Calculated properties

scalar-relativistic ωB97M-V run on an isolated pair of neutral Mn and Nb atoms, lowest electronic state found, relative to the separate atoms (remark: not checked against measurements) finished: interaction energy ΔE_int at 0.6 Å = 943.1 eV, interaction energy ΔE_int at 0.7 Å = 525.5 eV, interaction energy ΔE_int at 0.8 Å = 289.2 eV, interaction energy ΔE_int at 0.9 Å = 163.1 eV, interaction energy ΔE_int at 1 Å = 93.68 eV, interaction energy ΔE_int at 1.1 Å = 53.75 eV